DFT results

When Ga3Al4P7 (space group R3m) (R3m order with 14% unlike pairs) is calculated with PBEsol, the energy relative to the R3m order with 43% unlike pairs is -1.674 meV/atom.

When In₂Ga₂AlAs₅ (space group R3m, No. 160) (R3m site ordering, fraction of unlike pairs = 29%) is calculated with revPBE+D3(BJ) (remark: doubtful: it includes the strain energy of another functional's geometry), the energy relative to the R3m order with 43% unlike pairs is -1.832 meV/atom.

When Al₇P₄As₃ (space group R3m, No. 160) (R3m site ordering, fraction of unlike pairs = 29%) is calculated with PBE, the energy relative to the R3m order with 43% unlike pairs is -0.052 meV/atom.